compound  symmetry  system  theory  remark  result
Al₄GaP₅  R3m, #160  -  PET-OMat-S (machine-learned potential)  -  single-crystal elastic constant C44 42.80 GPa
HfSrSb₂Te₂  P4mm, #99  -2.25% biaxial strain in the (100) plane, other dimensions held  PBEsol  -  total energy per atom referenced to zero strain 11.46 meV per atom; average of the two in-plane principal stresses (tension taken as positive) -3.114 GPa
AlInSe₃  P6₃/mmc, #194  -  PBE  -  crystal density 5.019 g/cc; average nearest-neighbor distance ⟨dNN⟩ 2.587 Å; lattice parameter along the a axis 4.218 Å; lattice constant c 16.27 Å; average first-shell bond length around the Se site 2.686 Å
sibirskite (CaHBO₃)  -  -2% biaxial strain in the (001) plane  PBE  doubtful  hole effective mass mh* harmonically averaged over directions 3.863 m_0
ZrHfN₂  C2/m, #12  -  PBEsol  -  atomic volume 12.0 Å³/atom
PtGeAs  F-43m  -  PBE  -  lowest optical phonon frequency at Γ (imaginary shown as negative) 151.5 cm⁻¹
BiSb₃Te₆  -  two-dimensional structure, +1% biaxial strain in its plane  HSE06@PBE  -  theoretical Eg (direct) 1.287 eV
alpha-cesium tin tribromide  -  -  PBE  -  theoretical Eg (direct) 0.678 eV